compound  space group  case  functional  result
NbMnSb2  P-3m1  -  r2SCAN+rVV10  volume 21.4 Å³/atom
ZnAl₂HfN₄  P6₃mc, No. 186  -  r2SCAN  formation energy -1.39 eV/atom
CsZnAlTe3  C2221  -  PBE  density 4.31 g/cm³; energy above competing phases 17 meV/atom; cohesive energy 2.76 eV/atom
CsMnWCl₇  P4₂/mmc, No. 131  -  r2SCAN+rVV10  lead of parallel spins over the best other order -8 meV per magnetic atom
Na₂GeB₃  R3̄m, No. 166  temperature: 300, doping: 20  scattering in proportion to the density of states in r2SCAN with spin-orbit coupling  Seebeck coefficient with 10²⁰ electrons per cm³ at 300 K, with scattering in proportion to the density of states -98 μV/K; Seebeck coefficient with 10²⁰ holes per cm³ at 300 K, with scattering in proportion to the density of states 173 μV/K
La₂CuNiO₆  P2₁/c, No. 14  -  r2SCAN  volume 11.3 Å³/atom
Hf₄Ta₂O₁₃  P1, No. 1  -  HSE06  calculated band gap 4.84 eV
MgBe₂H₆  C2/c, No. 15  -  r2SCAN  density 1.03 g/cm³; energy above competing phases 17 meV/atom; cohesive energy 2.72 eV/atom
CdAlCl4  P-3  -  HSE06  calculated least direct gap 4.06 eV
Lu₂B₄O₈(C₂O₄)  C2, No. 5  -  r2SCAN  magnetic moment 0.00 μB/atom
W3MnB4  Pmm2  -  r2SCAN  largest atomic moment 2.52 μB; magnetisation 0.39 T; size of the spin polarisation at Fermi level 10 %; lead of parallel spins over the best other order 7 meV per magnetic atom
CsZn₂(BO₃)F₂  R32, No. 155  -  r2SCAN  volume 17.5 Å³/atom